r²SCAN predicts that Sc₂Rh₃Ir₃B₄ (space group #10) has a mean atomic volume of 12.7 A^3/atom.